Formula & Space group & Functional & Result \\
\hline
Ti4Sb2P & Pbam & DFT (r2SCAN) & ⟨q_Bader⟩(Ti) 1.21 e; ⟨q_Bader⟩(Sb) -1.42 e; ⟨q_Bader⟩(P) -1.99 e \\
Fe2Co3Pt4 & C2/m & DFT (r2SCAN) & ⟨q_Bader⟩(Fe) 0.80 e; ⟨q_Bader⟩(Co) 0.42 e; ⟨q_Bader⟩(Pt) -0.71 e \\
Sr2ZnGe2 & C2/m & DFT (r2SCAN) & ⟨q_Bader⟩(Sr) 1.32 e; ⟨q_Bader⟩(Zn) -0.14 e; ⟨q_Bader⟩(Ge) -1.25 e \\
Hf6RuN & P-1 & DFT (r2SCAN) & ⟨q_Bader⟩(Hf) 0.75 e; ⟨q_Bader⟩(Ru) -2.50 e; ⟨q_Bader⟩(N) -1.98 e \\